Simulation summary

Within BLYP, NbW4Si3C8 (space group P3m1) (remark: doubtful: it includes the strain energy of another functional's geometry) is found to have a formation energy from the elements of 0.18 eV atom⁻¹.
Within OFR2, YRh2GeP (space group I4mm, no. 107) (remark: doubtful: it includes the strain energy of another functional's geometry) is found to have a formation energy from the elements of -1.02 eV atom⁻¹.
Sc4AsSe3 (space group Cmmm, no. 65) was studied in WC (remark: doubtful: it includes the strain energy of another functional's geometry), where its formation energy from the elements equals -1.70 eV atom⁻¹.
Ga5Al2As5Sb2 (space group R3m) was studied in r²SCAN, where its formation energy from the elements equals -0.39 eV atom⁻¹.
TaV3Cu2 (space group C2/m, no. 12) was studied in r²SCAN, where its formation energy from the elements equals 0.06 eV atom⁻¹.
Within r²SCAN, Co3NiS6 (space group R-3) is found to have a formation energy from the elements of -0.46 eV atom⁻¹.
Within RPA@r2SCAN, ScTaNb (space group P3m1, no. 156) (remark: doubtful: it includes the strain energy of another functional's geometry) is found to have a formation energy from the elements of 0.17 eV atom⁻¹.
Ga6AlPSb6 (space group Imm2, no. 44) was studied in GAM, where its formation energy from the elements equals -0.10 eV atom⁻¹.
ordered AuAlSe0.5S1.5 (space group C2, no. 5) was studied in PET-MAD-S 1.6 (machine-learned potential), where its formation energy from the elements equals -0.71 eV atom⁻¹.
ZrTi3B2 (space group P1) (P1 order with 46% unlike pairs) was studied in OFR2 (remark: doubtful: it includes the strain energy of another functional's geometry), where its formation energy from the elements equals -0.49 eV atom⁻¹.
Within optB88-vdW, TaW2Ti4Nb2 (space group C2/m, no. 12) (remark: doubtful: it includes the strain energy of another functional's geometry) is found to have a formation energy from the elements of 0.00 eV atom⁻¹.
PbNS3 (space group R-3, no. 148) was studied in vdW-DF3-opt1 (remark: doubtful: it includes the strain energy of another functional's geometry), where its formation energy from the elements equals 0.06 eV atom⁻¹.
CsLuCdS3 (space group Cmcm, no. 63) was studied in r²SCAN, where its formation energy from the elements equals -1.64 eV atom⁻¹.
Cd2WMoN4 (space group P-6m2) was studied in PBEsol, where its formation energy from the elements equals -0.18 eV atom⁻¹.
Within PET-OMat-S (machine-learned potential), LaAuZnSb2 (space group P3m1) is found to have a formation energy from the elements of -0.58 eV atom⁻¹.
Within LDA, AgCu8 (space group P-31m, no. 162) (remark: doubtful: it includes the strain energy of another functional's geometry) is found to have a formation energy from the elements of 0.08 eV atom⁻¹.
Mn2Al2Si (space group P-3m1) was studied in RPA@PBEsol (remark: doubtful: it includes the strain energy of another functional's geometry), where its formation energy from the elements equals -0.22 eV atom⁻¹.
Within PET-OMat-S (machine-learned potential), ordered Hf0.25Zr0.25Ti0.5N (space group R3m, no. 160) is found to have a formation energy from the elements of -1.77 eV atom⁻¹.
CoIr2In3 (space group P-3m1, no. 164) was studied in PET-OMat-S (machine-learned potential), where its formation energy from the elements equals 0.01 eV atom⁻¹.
Within rVV10, NbRe2Se2Te4 (space group P3m1, no. 156) is found to have a formation energy from the elements of -0.08 eV atom⁻¹.
GeSb3 (space group R-3m, no. 166) was studied in PBEsol, where its formation energy from the elements equals 0.08 eV atom⁻¹.
Nb3Mo2Cu2 (space group R3m, no. 160) was studied in AM05 (remark: doubtful: it includes the strain energy of another functional's geometry), where its formation energy from the elements equals 0.36 eV atom⁻¹.
Mn3PO7 (space group R3m, no. 160) was studied in PBEsol, where its formation energy from the elements equals -1.80 eV atom⁻¹.
Ni3Fe (space group Pmmm, no. 47) was studied in r2SCAN-L, where its formation energy from the elements equals -0.05 eV atom⁻¹.